Ir in place of one Si atom 0.6 Å below the Si-terminated hexagonal MoSi2(10-11) surface was studied in rev-vdW-DF2 (remark: this method missed its lab check on pure metals), where its Ir_Si defect formation energy with chemical potentials from solid Ir and solid Si equals 1.09 eV and its segregation energy relative to the equivalent site 4.5 Å below the surface (negative if this site is favored) equals -0.66 eV.